Computed values

Formula, Symmetry, System, Functional, Work function [eV]
Pd2Sn4Sb, R-3m, "(10-11) surface, 7.7 Å film", DFT-PBEsol, 4.19